Simulation summary

According to hybrid DFT (HSE06), a regular Si atom (as a self-trapping site) near the interface of HfO2/SiO2 on Si(001) (2.5 Å into the amorphous SiO2 from interface 4, the lower (001) face of Si against SiO2, at a site bonded to 4 O, Fermi level at the VBM of Si) (remark: one site in one model; not checked against measurements) has a ΔEf for charge 0 relative to the neutral site as built of 0.00 eV.